Q: What does HSE06 give for substitutional aluminum on the zirconium site adjacent to substitutional lanthanum on the hafnium site (AlZr–LaHf) in ordered Hf₀.₅Zr₀.₅O₂ (Pc) (an ordered alloy) (remark: the host may rearrange around Al_Zr–La_Hf(+2); the host may rearrange around Al_Zr–La_Hf(+1))?
A: The (2+/+) level relative to the valence band maximum is 0.44 eV and the (2+/+) level's depth below the conduction band minimum is 5.15 eV.

Q: What does HSE06 give for the (110) surface of ScIn(AsO₄)₂ (I4̄m2) (terminated by 2 O, with InAs beneath, from the bulk band edges)?
A: The IP is 9.35 eV.

Task: estimate the r²SCAN+rVV10 result for the (001) surface of AuSnAs (C2) (Sn-terminated, with Au beneath).
Answer: azimuthally averaged tensile surface stress 0.5 N/m

Q: What does r2SCAN give for the (101) surface of BaCrS2 (P4/nmm) (ending in Ba over S)?
A: The site-projected magnetic moment of the outermost Cr atoms is 3.30 μ_B.